| formula | space group | case | method | electron affinity (EA) [eV] |
|---|---|---|---|---|
| rhombohedral niobium(III) oxide (10-11) | R-3, no. 148 | 12.5 Å film | HSE06 | 3.80 |
| hexagonal Hf2N2Se (11-20) | P63/mmc, no. 194 | 5.4 Å film | HISS | 4.65 |
| delafossite ScCuO2 | R-3m | (11-20) surface, 8.0 Å film | PBEsol | 1.99 |
| orthorhombic antiperovskite Sr3SiO (001) | - | 14.1 Å film | r2SCAN | 1.54 |
| monoclinic SrScCuTe3 (010) | P21/m, no. 11 | 8.4 Å film | HSEsol | 3.31 |
| monoclinic Cd2Hg2ZnS5 (010) | Cm, no. 8 | 8.1 Å film | r2SCAN | 4.42 |
| tetragonal BaCaPb (101) | P4/nmm, no. 129 | 4.4 Å film | HISS | 2.10 |
| tetragonal Sr2TiPtO6 (100) | I4/m, no. 87 | 11.0 Å film | PBEsol | 4.91 |